Calculated properties

ωB97M-V//PBE0-D3(BJ) in PySCF gives the gas-phase reaction IrHF5 → IrF4 + HF (remark: not checked against measurements; a lower saddle may have been missed) a ΔH‡ (298 K), one step of 63.8 kJ mol⁻¹.